First-principles data

Task: estimate the PBEsol result for CsH<sub>2</sub>N (Cm, no. 8).
Answer: lowest q = 0 optical phonon frequency ν<sub>opt</sub> (minus sign if imaginary) 55.35 1/cm, mean electronic dielectric constant ε<sub>∞</sub> 2.957 and long-wavelength index of refraction (isotropic average) 1.720

Q: What does PBEsol give for Mg2Zn3S4Se (R3m)?
A: The computed band gap is 1.75 eV.

Task: estimate the PBEsol result for NbWSSe<sub>3</sub> (P3m1, no. 156).
Answer: near-Fermi-level density of states (DOS, window half-width ≈ 0.2 eV) 0.514 states/eV per atom

Task: estimate the r2SCAN result for K2CdCl2Br2 (I4/mmm) (on the lattice of Rb2CdCl2Br2).
Answer: ⟨d<sub>NN</sub>⟩ 2.898 angstrom and mean bond length between the K site and its 9 nearest neighbours 3.591 angstrom